We ran r2SCAN+SOC on hole carriers in SiAs$_4$Te$_7$ (P$\bar{3}$m1) (remark: The undoped crystal's own electrons and holes change the coefficient by 10 μV/K or more up to 10¹⁹ per cm³ at 300 K, up to 10²⁰ at 600 K and up to 10²⁰ at 900 K, and the second set's often at heavier doping and lower temperature too. Those values, of which some even have their sign reversed, hang on the gap, and on giving electrons and holes the same relaxation time. r2SCAN usually makes a gap too narrow. HSE06 gives these bands a gap of 0.17 eV) and found that its thermoelectric power (TEP) at 900 K with doping of 1e+20 per cubic centimetre is 26 μV/K.